Computed values

1. WZn6 (Fm-3m), silver at the zinc position (Ag_Zn), 1-in-24 replacement: HSE density of electronic states g(E) within roughly 0.4 eV on either side of the Fermi level 0.471 states/eV per atom
2. L12 Fe3Ga, molybdenum at the gallium position (Mo_Ga), 1-in-8 replacement: r²SCAN (remark: doubtful) density of electronic states g(E) within roughly 0.4 eV on either side of the Fermi level 0.579 states/eV per atom, spin polarisation of the electronic states near the Fermi level -35.20 %, total spin moment per cell 56.08 μB, highest spin moment of any atom 2.569 μB
3. NiAs-type IrSn (P63/mmc), manganese at the iridium position (Mn_Ir), 8.33% Mn doping: GGA-PBEsol density of electronic states g(E) within roughly 0.4 eV on either side of the Fermi level 0.501 states/eV per atom, spin polarisation of the electronic states near the Fermi level -12.14 %, total spin moment per cell 3.162 μB, highest spin moment of any atom 3.275 μB
4. Y5Rh2Au (Fmmm), neutral missing rhodium atom (v_Rh), 32-atom supercell: DFT-LDA density of electronic states g(E) within roughly 0.4 eV on either side of the Fermi level 1.008 states/eV per atom
5. CuZrP2 (P4/nmm): r²SCAN density of electronic states g(E) within roughly 0.4 eV on either side of the Fermi level 0.269 states/eV per atom
6. La2AgIr3Ge4 (C222), neutral interstitial lanthanum (La_i), 30-atom supercell: BEEF-vdW density of electronic states g(E) within roughly 0.4 eV on either side of the Fermi level 0.559 states/eV per atom
7. β1-Cu3Al (Fm-3m), Zn substituting for Cu (next to 8 Cu), 8.33% Zn: HSE (remark: doubtful) density of electronic states g(E) within roughly 0.4 eV on either side of the Fermi level 0.264 states/eV per atom
8. Ca3Ru4Ga4 (I-43m): r2SCAN+SOC density of electronic states g(E) within roughly 0.4 eV on either side of the Fermi level 0.572 states/eV per atom
9. Hf6RuIn2 (P-62m), neutral ruthenium on the hafnium site (Ru_Hf) (13-fold site), 27-atom supercell: HSE density of electronic states g(E) within roughly 0.4 eV on either side of the Fermi level 0.640 states/eV per atom
10. Ca3TaO6 (R-3): HSE density of electronic states g(E) within roughly 0.4 eV on either side of the Fermi level 0.690 states/eV per atom
11. SnSTe (I41md): HSE density of electronic states g(E) within roughly 0.4 eV on either side of the Fermi level 0.237 states/eV per atom
12. UReB4 (Cmmm): MS1 density of electronic states g(E) within roughly 0.4 eV on either side of the Fermi level 0.694 states/eV per atom
13. Sc7Te (Cmcm), Se substituting for Te, 1 in 4: DFT-LDA density of electronic states g(E) within roughly 0.4 eV on either side of the Fermi level 1.384 states/eV per atom
14. La2PdCu3Al4 (P-4m2), neutral lanthanum on the palladium site (La_Pd), 40-atom supercell: GGA-PBEsol density of electronic states g(E) within roughly 0.4 eV on either side of the Fermi level 0.611 states/eV per atom
15. Mo3Pd2N (P4132), oxygen at the nitrogen position (O_N), 1-in-4 replacement: r²SCAN density of electronic states g(E) within roughly 0.4 eV on either side of the Fermi level 0.494 states/eV per atom
16. Hf2Zr2NbS10 (P3m1), I substituting for S (site 4 of 10), 1 in 30: r2SCAN+D3(BJ) density of electronic states g(E) within roughly 0.4 eV on either side of the Fermi level 0.280 states/eV per atom
17. yuanjiangite (AuSn), bismuth at the gold position (Bi_Au), 1-in-16 replacement: BEEF-vdW density of electronic states g(E) within roughly 0.4 eV on either side of the Fermi level 0.396 states/eV per atom
18. Fe4PtPd (F-43m): GGA-PBEsol density of electronic states g(E) within roughly 0.4 eV on either side of the Fermi level 0.865 states/eV per atom, spin polarisation of the electronic states near the Fermi level -6.48 %, GH 100.9 GPa, Young's modulus E in the Hill approximation 261.6 GPa, elastic constant C11 323.1 GPa, elastic constant C12 158.8 GPa
19. Ti2CoNi2Si10 (R-3m), neutral missing nickel atom (v_Ni), 45-atom supercell: HSE density of electronic states g(E) within roughly 0.4 eV on either side of the Fermi level 0.234 states/eV per atom
20. ordered Hf0.5Zr0.5AsS (C2): r2SCAN+SOC density of electronic states g(E) within roughly 0.4 eV on either side of the Fermi level 0.161 states/eV per atom
21. Y2Cr2C3 (C2/m): AM05 density of electronic states g(E) within roughly 0.4 eV on either side of the Fermi level 0.626 states/eV per atom
22. Ru7Rh5 (P3m1), iron at the rhodium position (Fe_Rh) (site 4 of 5), 20% Fe doping: GGA-PBEsol density of electronic states g(E) within roughly 0.4 eV on either side of the Fermi level 1.019 states/eV per atom, spin polarisation of the electronic states near the Fermi level 1.98 %, total spin moment per cell 1.385 μB, highest spin moment of any atom 1.717 μB
23. CaCu4Si3 (P4/mmm), neutral Ca vacancy, 32-atom cell: HSE density of electronic states g(E) within roughly 0.4 eV on either side of the Fermi level 0.326 states/eV per atom
24. Ba2Au3Zn4Sn (C222), neutral Sn-on-Au antisite (4-fold site), 30-atom cell: optPBE-vdW density of electronic states g(E) within roughly 0.4 eV on either side of the Fermi level 0.481 states/eV per atom
25. YPtGa4 (P21/m): GGA-PBEsol density of electronic states g(E) within roughly 0.4 eV on either side of the Fermi level 0.269 states/eV per atom
26. Y3Ru3Zn8 (C2/m): r²SCAN density of electronic states g(E) within roughly 0.4 eV on either side of the Fermi level 0.567 states/eV per atom
27. Ag2TeSe4 (Pbam), phosphorus at the selenium position (P_Se) (2-fold site), 1-in-16 replacement: GGA-PBEsol density of electronic states g(E) within roughly 0.4 eV on either side of the Fermi level 0.405 states/eV per atom
28. Pd5CuIn2 (Pbam): HSEsol density of electronic states g(E) within roughly 0.4 eV on either side of the Fermi level 0.238 states/eV per atom
29. rock-salt indium monoselenide (Fm-3m), scandium at the indium position (Sc_In), 1-in-16 replacement: GGA-PBEsol density of electronic states g(E) within roughly 0.4 eV on either side of the Fermi level 0.420 states/eV per atom
30. Mg2ZrPt3 (P-3m1), indium at the magnesium position (In_Mg) (site 3 of 3), 1-in-12 replacement: WC density of electronic states g(E) within roughly 0.4 eV on either side of the Fermi level 0.491 states/eV per atom
31. W3Rh5 (Amm2), neutral rhodium on the tungsten site (Rh_W) (site 3 of 3), 32-atom supercell: mBEEF density of electronic states g(E) within roughly 0.4 eV on either side of the Fermi level 0.743 states/eV per atom
32. indium(I) selenide (P63/mmc), neutral missing selenium atom (v_Se), 24-atom supercell: HSE density of electronic states g(E) within roughly 0.4 eV on either side of the Fermi level 0.289 states/eV per atom